DFT results

MnFe14Ge in Cmmm
functional: r2SCAN
ρ: 7.92 g/cm3
decomposition energy (negative if stable): 37 meV per atom
cohesive energy of the solid: 4.53 eV per atom
electronic DOS g(EF): 0.64 per eV per atom